Computed values

Formula & System & Theory & Remark & Result \\
\hline
fcc Al Σ5(210)[001] symmetric tilt grain boundary with substitutional Cd & boundary area 0.18 nm² per cadmium atom, laterally clamped tension normal to the boundary at 0 K, bicrystal with 32 sites, least width 4.0 Å, boundary spacing 15 Å, clean bicrystal length as gauge length, tension counted positive & r²SCAN & - & normal stress (at 0% strain) -3.1 GPa; normal stress (at 3% strain) 0.8 GPa; normal stress (at 6% strain) 3.8 GPa; normal stress (at 9% strain) 6.0 GPa; normal stress (at 12% strain) 7.5 GPa; normal stress (at 13.5% strain) 8.0 GPa \\
Ca- and O-deficient CaTiO$_3$ perovskite (1 V_Ca and 1 V_O in 8 formula units) & zero-stress geometry in P1, lowest-energy atomic arrangement found, axes chosen so that a$_{pc}$ ≤ b$_{pc}$ ≤ c$_{pc}$ & PBEsol on r2SCAN+rVV10 geometries & this method missed its lab check; functionals give different space groups & optical permittivity along a 5.82; optical permittivity along b 5.78; optical permittivity along c 5.62 \\
amorphous SiO$_2$ with 4.1 OH/nm² & butylsilane adsorbed, 1.45 nm² surface unit cell & transition-state theory on r2SCAN+rVV10 & not checked against measurements; one patch of a glass that a learned potential made; the slab has a lower form & Arrhenius activation energy of molecular desorption (250 °C) 0.60 eV; log10 of the prefactor of molecular desorption in s⁻¹ (250 °C) 17.3; log10 of the rate constant of molecular desorption in s⁻¹ (150 °C) 10.2; log10 of the rate constant of molecular desorption in s⁻¹ (250 °C) 11.6; log10 of the rate constant of molecular desorption in s⁻¹ (350 °C) 12.5; log10 of the rate constant of molecular desorption in s⁻¹ (450 °C) 13.1 \\
gas-phase reaction TeH(NHtBu) → TeH + NHtBu & - & a collision-limit estimate on CCSD(T)//PBE0-D3(BJ) & not checked against measurements; spin-orbit coupling is treated only roughly & log10 of an upper bound on the high-pressure rate constant in s⁻¹ (200 °C) -3.5; log10 of an upper bound on the high-pressure rate constant in s⁻¹ (300 °C) 0.2; log10 of an upper bound on the high-pressure rate constant in s⁻¹ (400 °C) 2.8 \\
argutite (GeO$_2$) & vacancy on the Ge sublattice, charge -2, spin 1, about Ci symmetry, nucleus: O with 2 Ge at 1.90 Å, with the most spin, mean of 2 alike & HSE & - & isotropic ¹⁷O hyperfine coupling a -28.1 MHz; axial ¹⁷O hyperfine coupling b (A∥ = a + 2b) -66.4 MHz; net spin on the atom (in its Voronoi cell) 0.880 electrons; net s spin on the atom (in its PAW sphere) 0.014 electrons; net p spin on the atom (in its PAW sphere) 0.710 electrons \\
free-standing ZrO$_2$ slab (parent phase: monoclinic P21/c, orientation: (100), cation layers: 6) & peroxide-type oxygen adsorption on both sides, 1 O per side per 28 Å² cell & r2SCAN+rVV10 & not checked against measurements; the k-mesh can miss a band edge & electron affinity (from the bulk band edge, mean of both faces) 3.74 eV \\
TiCpCl2 adsorbed on Si-terminated TiSi(210) (axes b < c < a) & - & rev-vdW-DF2 & - & shortest bond from adsorbate Ti to surface Si 2.57 Å; shortest bond from adsorbate Ti to surface Ti 3.25 Å; shortest bond from adsorbate Cl to surface Ti 2.40 Å; longest Ti-C bond length within the adsorbate 2.39 Å; longest C-C bond length within the adsorbate 1.43 Å; longest Ti-Cl bond length within the adsorbate 2.43 Å \\
amorphous InGaZnO4 of low density (4.75 g/cm³) & In atom (bonded to 5 O; 3.83 Å from the defect) at an O vacancy holding two H (charge +2; as one H on metal and a hydroxyl; the missing O was bonded to 1 In and 3 Zn; nearest metals Zn at 1.9 Å, In at 1.9 Å, Zn at 2.0 Å, Zn at 3.1 Å and Zn at 3.2 Å) & r²SCAN & not checked against measurements; a learned potential made the glass; without the cell's charged background, about 0.2 eV higher per unit of positive charge; with the core hole its sign may differ & initial-state In 1s binding-energy shift (relative to its element's mean in the defect-free film) 0.23 eV; initial-state In 1s binding-energy shift (relative to the same atom without the defect) 0.07 eV \\